## rutile titanium dioxide (space group #136)
HSE03 results
remark: doubtful: it includes the strain energy of another functional's geometry
relative total energy (Pbcn phase taken as zero): 1.42 meV atom⁻¹

## fluorite-type tin dioxide
MACE-MPA-0 (machine-learned potential) results
relative total energy (Pbcn phase taken as zero): 201.5 meV atom⁻¹